First-principles data

[PBEsol] Si(100)-(2×1) with 0.5 ML OH and 0.5 ML H (one of each on every dimer, OH all on one side of the row), band of the bend of SiH bonded to three Si (8 modes per cell), 1.2 nm² cell (remark: not checked against measurements; rough, from few k-points): infrared intensity (per cell, summed over both in-plane directions) = 2200 km/mol
[rev-vdW-DF2] α-cristobalite SiO2(101) with 4.9 Si-CH3 per nm², band of the antisymmetric deformation of CH3 bonded to Si (16 modes per cell), 1.6 nm² cell (remark: not checked against measurements): infrared intensity (per cell, field normal to the surface) = 3.4 km/mol